Computed values

At the HSE06 ΔSCF on r2SCAN+rVV10 geometries level, an O atom (in a molecule with no bond to the surface; bonded to C and Si; one of 3 alike) of intact adsorbed SiPh(OMe)3 on amorphous SiO2 with 4.1 Si-CH3 groups/nm² (0.69 nm⁻² coverage) (remark: its lab check passed, but had no case like this; one small patch, and a learned potential made the glass) shows an O 1s binding energy (referenced to the vacuum level of the adsorbate-free surface, calibrated to one measured line) of 536.99 eV and an O 1s CLS relative to the substrate component of -0.29 eV.